DFT results

According to DFT (PBE), In2SbAs (space group P-4m2) (remark: doubtful: it includes the strain energy of another functional's geometry) has an excess enthalpy over a mechanical mixture of F-43m InAs and F-43m InSb of 21.07 meV/atom.
At the SevenNet-0+D3(BJ) (machine-learned potential) level, Cs2HF (space group R-3m) shows a V/N of 31 Å3/atom.